r2SCAN predicts that an O atom (bonded to 2 Ga and 2 Zn; to 2 Ga and 1 Zn without the defect; 2.57 Å from the defect) at an O vacancy (charge +2; the missing O was bonded to 2 Ga and 1 Zn; nearest metals Ga at 2.0 Å, Ga at 2.3 Å, Zn at 2.5 Å, Ga at 3.1 Å and Ga at 3.4 Å) in a-Ga-Zn-O (cation ratio Ga:Zn = 2:1) (remark: not checked against measurements; a learned potential made the glass; includes a lasting rearrangement of the glass; without the cell's charged background, about 0.2 eV higher per unit of positive charge; with the core hole its sign may differ) has an O 1s BE shift (initial state only) vs. mean O BE of the defect-free film of 0.86 eV and an initial-state contribution to the O 1s binding energy shift, referenced to the same atom with no defect present of 0.44 eV.
rev-vdW-DF2 gives the reaction RuF2* → RuF* + F* on Al/Ru-terminated RuAl(110) (remark: this method missed its lab check) an energy barrier for the surface reaction from the adsorbed initial state of 0.64 eV.